Computed values

Migration of the O vacancy in monoclinic HfO2 (+2 charge state) was studied in CCSD(T) embedded in RPA+ (remark: not checked against measurements), where its migration barrier (one hop, over the second shortest distance, 2.57 Å) equals 0.38 eV.